Calculations on the (100) face of Ni4MgLa (F-43m, no. 216) with BEEF-vdW, on RPBE's structures yield an E_ads(N) from BEEF-vdW of -0.37 eV.